First-principles data

| compound | case | theory | remark | ¹⁷O QCC (C_Q) [MHz] |
|---|---|---|---|---|
| amorphous InGaZnO4 | O atom (bonded to 2 In and 2 Zn; 2.58 Å from the defect) at interstitial H (charge -1; as H on metal; nearest metals Ga at 1.8 Å, In at 2.0 Å, Zn at 2.3 Å, Ga at 2.9 Å and In at 3.2 Å) | HSE06 on r2SCAN geometries | such values missed their lab check; a learned potential made the glass; usually not the lowest form at this charge; includes a lasting rearrangement of the glass | 1.05 |